DFT results

amorphous InGaZnO4 of low density (5.53 g/cm³), O atom (bonded to 1 In and 2 Ga; 3.89 Å from the defect) at an O vacancy holding one H (charge -1; as H on metal; the missing O was bonded to 1 In, 1 Ga and 2 Zn; nearest metals Ga at 1.9 Å, Zn at 2.0 Å, In at 2.2 Å, Zn at 2.7 Å and Ga at 3.5 Å) by LAK on r2SCAN geometries (remark: such values missed their lab check; a learned potential made the glass; it may ionize in a larger cell; metals trap two of the electrons, and in HSE06 such forms are almost never as stable as charge +1) -> oxygen-17 quadrupolar coupling C_Q 5.24 MHz
ruthenium (10-15) substrate carrying an adsorbed layer of atomic hydrogen, lateral cell area: 1.35 nm² by rev-vdW-DF2 -> WF at 8.9 per nm² 5.34 eV, mean net charge per adsorbate from Bader analysis, coverage 8.9 per nm² -0.24 e, WF at 11.8 per nm² 5.32 eV, mean net charge per adsorbate from Bader analysis, coverage 11.8 per nm² -0.23 e, WF at 14.8 per nm² 5.52 eV, mean net charge per adsorbate from Bader analysis, coverage 14.8 per nm² -0.21 e
a-SiO2 with a surface OH coverage of 4.1 per nm², reaction O-H* + Ru(tmm)(CO)3 → O-Ru(CO)3(tmm·H)* (Ru(tmm)(CO)3 = tricarbonyl(trimethylenemethane)ruthenium) at a full inhibitor layer of 2,2,6,6-tetramethyl-3,5-heptanedione (enol) (bound by Hthd + OH* → C11H19O2* + H2O; 1.4 per nm²), slab cell with a surface area of 1.45 nm² by optB88-vdW//r2SCAN+rVV10 (remark: not checked against measurements; an unconfirmed saddle; one patch of a glass that a learned potential made; the reference layer relaxed to a lower form; the slab has a lower form) -> saddle-point energy relative to the isolated reactants 1.23 eV, transition-state energy relative to the adsorbed state 1.98 eV, transition-state destabilization by the inhibitor (positive if raised), inhibited minus uninhibited surface at their respective best sites 1.33 eV